First-principles data

In5Ga3N8 (Cm) by r²SCAN+rVV10 → ΔEf -0.30 eV atom⁻¹
lead hafnium oxide (R-3) by r²SCAN → ΔEf -2.73 eV atom⁻¹
Ti4GaSn (P-6m2) by r²SCAN → ΔEf -0.40 eV atom⁻¹
Zr2InAl (P4/mmm) by HSE → ΔEf -0.48 eV atom⁻¹
Sc3ZnGa3Ge2 (P-62m) by HSE (remark: doubtful: it includes the strain energy of another functional's geometry) → ΔEf -0.58 eV atom⁻¹
Ta2TiWSi4 (Pmm2) by PET-OMAD-S (machine-learned potential) → ΔEf -0.36 eV atom⁻¹
HfV5 (P-3m1) by PET-MAD-S 1.6 (machine-learned potential) → ΔEf 0.13 eV atom⁻¹
InAlB2P4 (Pm) by LDA → ΔEf -0.06 eV atom⁻¹
CaZnSi (C2/m) by GGA-PBEsol → ΔEf -0.43 eV atom⁻¹
CsTlPb2Cl6 (R3) by AM05 → ΔEf -1.27 eV atom⁻¹
Na2YScS4 (P-3m1) by r²SCAN → ΔEf -2.06 eV atom⁻¹
Sr2RuGa (R3m) by SevenNet-l3i5 (machine-learned potential) → ΔEf -0.30 eV atom⁻¹
ZrNb3C2P2 (P3m1) by BEEF-vdW (remark: doubtful: it includes the strain energy of another functional's geometry) → ΔEf -0.91 eV atom⁻¹
Cd2SrWO6 (C2/m) by HSE → ΔEf -1.89 eV atom⁻¹
Mn2CoAl3 (P4/mmm) by GGA-PBEsol → ΔEf -0.36 eV atom⁻¹
MgCd2WO6 (R3) by AM05 (remark: doubtful: it includes the strain energy of another functional's geometry) → ΔEf -1.89 eV atom⁻¹
Pb2GeSi7 (R3m) by r²SCAN+SOC (remark: doubtful: it includes the strain energy of another functional's geometry) → ΔEf 0.26 eV atom⁻¹
Rb3Na2I5 (Immm) by LDA (remark: doubtful: it includes the strain energy of another functional's geometry) → ΔEf -1.62 eV atom⁻¹
Rh2CdGa3 (Fmmm) by HSE → ΔEf -0.57 eV atom⁻¹
Y2SeH4 (R-3m) by MACE-MPA-0 (machine-learned potential) → ΔEf -1.04 eV atom⁻¹
BaPtCu4 (P-6m2) by TM → ΔEf -0.09 eV atom⁻¹
YAuS2 (P2/m) by vdW-DF2 (remark: doubtful: it relaxed to a cell whose proportions differ from the given one's by over 8%) → ΔEf -1.44 eV atom⁻¹
In5N2PSbAs (Cm) by GGA-PBEsol → ΔEf 0.07 eV atom⁻¹
Ru5IrNi3 (P31m) by HSE → ΔEf 0.22 eV atom⁻¹